First-principles data

hybrid DFT (HSE06) run on Ca2AuGa (space group Amm2), (110) surface, 9.1 Å film (remark: doubtful: it includes the strain energy of another functional's geometry) finished: surface energy σ = 0.67 J/m2
DFT-PBEsol run on Ta2MoCo (space group P4/mmm) finished: volume per atom = 15.1 Å^3/atom